Simulation summary

Formula & Space group & System & Functional & Result \\
\hline
BiBrDyNdO$_{4}$ & P4mm & - & r²SCAN & density ρ 7.63 g/cc; decomposition energy (negative if stable) 30 meV atom⁻¹ \\
OsB & P-6m2 & - & r2SCAN, harmonic & lowest optical phonon frequency ω$_{opt}$(Γ) in r2SCAN (< 0 if imaginary) 568 cm^-1; maximum Γ-point phonon frequency ω$_{max}$ (r²SCAN, no non-analytic term correction) 585 cm^-1; min. cell-doubling phonon freq. (r2SCAN, imaginary as negative) 130 cm^-1; softest unstable phonon frequency calculated with the r2SCAN functional (negative, or 0 if there is none) 0 cm^-1; r²SCAN maximum phonon frequency ω$_{max}$ 761 cm^-1; ⟨ω$_{ph}$⟩ (r2SCAN) 388 cm^-1 \\
NpO$_{6}$W & P4/nmm & - & r2SCAN+U & density ρ 4.49 g/cc; decomposition energy (negative if stable) 53 meV atom⁻¹ \\
Ga4GeSe4 & I-4 & (100) surface & r2SCAN+rVV10 & surface formation energy 0.7 J m⁻² \\
ordered In$_{2}$Ga$_{2}$Ge$_{0.5}$Si$_{0.5}$Te$_{4}$ & P$\bar{4}$ & temperature: 600, bands: hse06, carriers: electrons, doping: 19 & r2SCAN's bands fitted to HSE06's (with spin-orbit coupling) & SOC-included HSE06 gap of the input bands 1.36 eV \\
Cd$_{2}$MgTe$_{3}$ & Cc & - & r2SCAN+rVV10 & calculated band gap 1.8 eV \\
NbO$_{6}$TiV & C2/m & - & r²SCAN & lowest optical phonon frequency at Γ 112 cm^-1 \\
CuO$_{2}$Pt & Pmna & transition: Néel & r2SCAN+U fit to orders & mean-field Néel temperature T_N from energy mapping 85 K; Weiss constant from a fit to ordered spin states -85 K; width of the magnon spectrum from mapping the energies of magnetic orders onto a spin model 44 meV; spin-wave speed c from a spin model fitted to the energies of magnetic orderings 15.5 km s⁻¹ \\